With HSE06 + transition-state theory with a kT/h prefactor, we obtain for a Ga DB backed by three N atoms near the GaN(0001)/HfO<sub>2</sub> interface (0.7 Å into the GaN from interface 1, the Ga face, (0001), of GaN against HfO2, total charge 0, reaction: Ga-H + H′2 → Ga-H′ + HH′) (remark: one path at one site in one model; not checked against measurements) a log10(k<sub>f</sub>/s⁻¹) with zero-point energy correction at 125 °C of -5.2, a log10(k<sub>f</sub>/s⁻¹) with zero-point energy correction at 400 °C of 2.4, a zero-point-corrected log10 of the reverse reaction rate in s⁻¹ at 125 °C of -5.2 and a zero-point-corrected log10 of the reverse reaction rate in s⁻¹ at 400 °C of 2.4.
Calculations on a regular bond between Si and O near the interface of HfO<sub>2</sub>/SiO<sub>2</sub> on Si<sub>0.75</sub>Ge<sub>0.25</sub>(001) under strain to Si (0.5 Å into the amorphous SiO2 from interface 1, the upper (001) face of Si0.75Ge0.25 against SiO2, total charge 0, reaction: Si-O + HCl → Si-Cl + H-O) with HSE06 + transition-state theory with a kT/h prefactor (remark: one path at one site in one model; an end point may not be fully relaxed; not checked against measurements) yield a log10(k<sub>f</sub>/s⁻¹) with zero-point energy correction at 125 °C of 4.0, a log10(k<sub>f</sub>/s⁻¹) with zero-point energy correction at 400 °C of 7.8, a zero-point-corrected log10 of the reverse reaction rate in s⁻¹ at 125 °C of 5.1 and a zero-point-corrected log10 of the reverse reaction rate in s⁻¹ at 400 °C of 8.5.
Calculations on an O vacancy near the polar 4H-SiC/SiO<sub>2</sub> interfaces (model 3) (5.6 Å into the amorphous SiO2 from interface 1, the Si face, (0001), of 4H-SiC against SiO2, total charge 0, reaction: Si-Si + H2 → Si-H + H-Si) with HSE06 + transition-state theory with a kT/h prefactor (remark: one path at one site in one model; may include a change elsewhere in the stack; not checked against measurements) yield a log10(k<sub>f</sub>/s⁻¹) with zero-point energy correction at 125 °C of -12.2, a log10(k<sub>f</sub>/s⁻¹) with zero-point energy correction at 400 °C of -1.7, a zero-point-corrected log10 of the reverse reaction rate in s⁻¹ at 125 °C of -29.2 and a zero-point-corrected log10 of the reverse reaction rate in s⁻¹ at 400 °C of -11.7.
Calculations on Si_2O≡Si dangling bond near the Si(001)/SiO<sub>2</sub> interface (1.2 Å into the Si from interface 1, total charge 0, reaction: Si-Cl + H2O → Si-OH + HCl) with RPBE + transition-state theory with a kT/h prefactor (remark: one path at one site in one model; an end point may not be fully relaxed; not checked against measurements) yield a log10(k<sub>f</sub>/s⁻¹) with zero-point energy correction at 125 °C of -5.8 and a log10(k<sub>f</sub>/s⁻¹) with zero-point energy correction at 400 °C of 2.1.
With HSE06 + transition-state theory with a kT/h prefactor, we obtain for a Si dangling bond (backed by two Si and one Ge, a model of the Pb1 centre) near the interface of Si<sub>0.5</sub>Ge<sub>0.5</sub>(001)/SiO<sub>2</sub> interface with Si<sub>0.5</sub>Ge<sub>0.5</sub> pseudomorphically strained to Si (1.0 Å into the Si0.5Ge0.5 from interface 1, total charge 0, reaction: Si-H → bare Si + H on a nearby anion) (remark: one path at one site in one model; this method missed its lab check) a log10(k<sub>f</sub>/s⁻¹) with zero-point energy correction at 125 °C of -20.8 and a log10(k<sub>f</sub>/s⁻¹) with zero-point energy correction at 400 °C of -6.8.
With r2SCAN + transition-state theory with a kT/h prefactor, we obtain for a near-interfacial V_O center in the SiO<sub>2</sub> (amorphous)/β-Ga<sub>2</sub>O<sub>3</sub>(-201) stack (2.9 Å into the β-Ga2O3 from interface 1, total charge +1, reaction: H in the O vacancy → the vacancy + H on a nearby anion) (remark: one path at one site in one model; not checked against measurements) a log10(k<sub>f</sub>/s⁻¹) with zero-point energy correction at 125 °C of -14.2, a log10(k<sub>f</sub>/s⁻¹) with zero-point energy correction at 400 °C of -2.9, a zero-point-corrected log10 of the reverse reaction rate in s⁻¹ at 125 °C of -2.9 and a zero-point-corrected log10 of the reverse reaction rate in s⁻¹ at 400 °C of 3.8.
With HSE06 + transition-state theory with a kT/h prefactor, we obtain for a Si dangling bond (backed by three Si, a centre of the Pb family) near the interface of HfO<sub>2</sub> over a SiO<sub>2</sub> interfacial layer on Si(110) (0.8 Å into the Si from interface 4, the lower (110) face of Si against SiO2, total charge 0, reaction: Si• + H2 → Si-H + H) (remark: one path at one site in one model; the released atom ends up bonded, not free; this method missed its lab check) a log10(k<sub>f</sub>/s⁻¹) with zero-point energy correction at 125 °C of 6.5, a log10(k<sub>f</sub>/s⁻¹) with zero-point energy correction at 400 °C of 9.3, a zero-point-corrected log10 of the reverse reaction rate in s⁻¹ at 125 °C of 6.8 and a zero-point-corrected log10 of the reverse reaction rate in s⁻¹ at 400 °C of 9.6.
Calculations on a regular Si-O bond near the interface of SiO2 on Si0.75Ge0.25(001) strained to Si (0.8 Å into the amorphous SiO2 from interface 1, total charge 0, reaction: Si-O + HF → Si-F + H-O) with HSE06 + transition-state theory with a kT/h prefactor (remark: one path at one site in one model; not checked against measurements) yield a log10(k<sub>f</sub>/s⁻¹) with zero-point energy correction at 125 °C of -7.7, a log10(k<sub>f</sub>/s⁻¹) with zero-point energy correction at 400 °C of 1.0, a zero-point-corrected log10 of the reverse reaction rate in s⁻¹ at 125 °C of 9.3 and a zero-point-corrected log10 of the reverse reaction rate in s⁻¹ at 400 °C of 11.0.
Calculations on an In dangling bond (backed by two As and two O) near the Al<sub>2</sub>O<sub>3</sub>/In-terminated InAs(001) interface (1.0 Å into the InAs from interface 1, the upper cation-terminated (001) face of InAs against Al2O3, total charge +1, reaction: In-H + H in a bond of the channel → bare In + H2) with HSE06 + transition-state theory with a kT/h prefactor (remark: one path at one site in one model; the bonds that change differ from those named; not checked against measurements) yield a log10(k<sub>f</sub>/s⁻¹) with zero-point energy correction at 125 °C of 5.7, a log10(k<sub>f</sub>/s⁻¹) with zero-point energy correction at 400 °C of 8.9, a zero-point-corrected log10 of the reverse reaction rate in s⁻¹ at 125 °C of -6.2 and a zero-point-corrected log10 of the reverse reaction rate in s⁻¹ at 400 °C of 1.8.
With RPBE + transition-state theory with a kT/h prefactor, we obtain for a normal Si-O bond close to the Si(001)/Si<sub>4</sub>O<sub>5</sub>N<sub>2</sub> interface (1.4 Å into the amorphous Si4O5N2 from interface 1, total charge 0, reaction: among the atoms of Si-O + H2O, a step that breaks O-H and forms Si-O and O-H) (remark: one path at one site in one model; a more direct path may be much lower; not checked against measurements) a log10(k<sub>f</sub>/s⁻¹) with zero-point energy correction at 125 °C of -12.0, a log10(k<sub>f</sub>/s⁻¹) with zero-point energy correction at 400 °C of -1.6, a zero-point-corrected log10 of the reverse reaction rate in s⁻¹ at 125 °C of 4.9 and a zero-point-corrected log10 of the reverse reaction rate in s⁻¹ at 400 °C of 8.4.
With r2SCAN + transition-state theory with a kT/h prefactor, we obtain for oxygen vacancy (V_O) close to the interface between amorphous HfO<sub>2</sub> and amorphous SiO<sub>2</sub> (model 2) (5.3 Å into the amorphous SiO2 from interface 1, total charge 0, reaction: Si-Si + HF → Si-F + H-Si) (remark: one path at one site in one model; not checked against measurements) a log10(k<sub>f</sub>/s⁻¹) with zero-point energy correction at 125 °C of -0.9, a log10(k<sub>f</sub>/s⁻¹) with zero-point energy correction at 400 °C of 5.0, a zero-point-corrected log10 of the reverse reaction rate in s⁻¹ at 125 °C of -28.6 and a zero-point-corrected log10 of the reverse reaction rate in s⁻¹ at 400 °C of -11.4.
Calculations on a regular Si-O bond near the interface of orthorhombic Hf0.5Zr0.5O2(100) on amorphous SiO2 (0.6 Å into the amorphous SiO2 from interface 1, total charge 0, reaction: among the atoms of Si-O + NH3, a step that breaks Hf-O, Hf-O and N-H and forms Hf-O and O-H) with RPBE + transition-state theory with a kT/h prefactor (remark: one path at one site in one model; a more direct path may be much lower; not checked against measurements) yield a log10(k<sub>f</sub>/s⁻¹) with zero-point energy correction at 125 °C of -21.5, a log10(k<sub>f</sub>/s⁻¹) with zero-point energy correction at 400 °C of -7.2, a zero-point-corrected log10 of the reverse reaction rate in s⁻¹ at 125 °C of 10.1 and a zero-point-corrected log10 of the reverse reaction rate in s⁻¹ at 400 °C of 11.5.
Calculations on a regular Al-O bond near the interface of Al2O3 on As-terminated In0.5Ga0.5As(001) (1.7 Å into the amorphous Al2O3 from interface 1, the upper As-terminated (001) face of In0.5Ga0.5As against Al2O3, total charge 0, reaction: Al-O + H2 → Al-H + H-O) with HSE06 + transition-state theory with a kT/h prefactor (remark: one path at one site in one model; may include a change elsewhere in the stack; not checked against measurements) yield a log10(k<sub>f</sub>/s⁻¹) with zero-point energy correction at 125 °C of 1.5, a log10(k<sub>f</sub>/s⁻¹) with zero-point energy correction at 400 °C of 6.4, a zero-point-corrected log10 of the reverse reaction rate in s⁻¹ at 125 °C of -6.0 and a zero-point-corrected log10 of the reverse reaction rate in s⁻¹ at 400 °C of 2.0.
With HISS + transition-state theory with a kT/h prefactor, we obtain for a Ga DB backed by three As atoms near the GaAs(110)/HfO<sub>2</sub> interface (1.0 Å into the GaAs from interface 1, the upper (110) face of GaAs against HfO2, total charge 0, reaction: Ga-H → bare Ga + H in a nearby bond) (remark: one path at one site in one model; the bonds that change differ from those named; not checked against measurements) a log10(k<sub>f</sub>/s⁻¹) with zero-point energy correction at 125 °C of -11.5, a log10(k<sub>f</sub>/s⁻¹) with zero-point energy correction at 400 °C of -1.3, a zero-point-corrected log10 of the reverse reaction rate in s⁻¹ at 125 °C of 5.4 and a zero-point-corrected log10 of the reverse reaction rate in s⁻¹ at 400 °C of 8.7.
With RPBE + transition-state theory with a kT/h prefactor, we obtain for a regular silicon–oxygen bond near the interface of SiO<sub>2</sub> on GaN(1-100) (1.3 Å into the amorphous SiO2 from interface 1, total charge 0, reaction: among the atoms of Si-O + a free H atom, a step that forms O-H) (remark: one path at one site in one model; a more direct path may be much lower; not checked against measurements) a log10(k<sub>f</sub>/s⁻¹) with zero-point energy correction at 125 °C of 4.2 and a log10(k<sub>f</sub>/s⁻¹) with zero-point energy correction at 400 °C of 8.0.
Calculations on an O vacancy near the interface of amorphous Al2O3 on β-Ga2O3(-201) (5.0 Å into the amorphous Al2O3 from interface 1, total charge +2, reaction: H in the O vacancy + H on a nearby anion → the vacancy + H2) with r2SCAN + transition-state theory with a kT/h prefactor (remark: one path at one site in one model; not checked against measurements) yield a log10(k<sub>f</sub>/s⁻¹) with zero-point energy correction at 125 °C of 10.4, a log10(k<sub>f</sub>/s⁻¹) with zero-point energy correction at 400 °C of 11.6, a zero-point-corrected log10 of the reverse reaction rate in s⁻¹ at 125 °C of -4.5 and a zero-point-corrected log10 of the reverse reaction rate in s⁻¹ at 400 °C of 2.8.
Calculations on an O vacancy near the interface of monoclinic ZrO2(001) on amorphous SiO2 (0.2 Å into the monoclinic ZrO2 from interface 1, total charge 0, reaction: the O vacancy + H2 → 2 H on its cations) with RPBE + transition-state theory with a kT/h prefactor (remark: one path at one site in one model; not checked against measurements) yield a log10(k<sub>f</sub>/s⁻¹) with zero-point energy correction at 125 °C of 0.5, a log10(k<sub>f</sub>/s⁻¹) with zero-point energy correction at 400 °C of 5.8, a zero-point-corrected log10 of the reverse reaction rate in s⁻¹ at 125 °C of -3.8 and a zero-point-corrected log10 of the reverse reaction rate in s⁻¹ at 400 °C of 3.2.
With HISS + transition-state theory with a kT/h prefactor, we obtain for vacant O site near the boundary between non-crystalline La<sub>2</sub>O<sub>3</sub> and non-crystalline SiO<sub>2</sub> (1.2 Å into the amorphous SiO2 from interface 1, total charge +1, reaction: Si-H-Si → Si-Si + H on a nearby anion) (remark: one path at one site in one model; not checked against measurements) a log10(k<sub>f</sub>/s⁻¹) with zero-point energy correction at 125 °C of -14.1 and a log10(k<sub>f</sub>/s⁻¹) with zero-point energy correction at 400 °C of -2.8.
With r2SCAN+rVV10 + transition-state theory with a kT/h prefactor, we obtain for a Ga DB backed by three N atoms near the GaN(0001)/Al<sub>2</sub>SiO<sub>5</sub> interface (0.9 Å into the GaN from interface 1, the Ga face, (0001), of GaN against Al2SiO5, total charge 0, reaction: Ga-H + H′2 → Ga-H′ + HH′) (remark: one path at one site in one model; not checked against measurements) a log10(k<sub>f</sub>/s⁻¹) with zero-point energy correction at 125 °C of 1.8, a log10(k<sub>f</sub>/s⁻¹) with zero-point energy correction at 400 °C of 6.6, a zero-point-corrected log10 of the reverse reaction rate in s⁻¹ at 125 °C of 5.3 and a zero-point-corrected log10 of the reverse reaction rate in s⁻¹ at 400 °C of 8.7.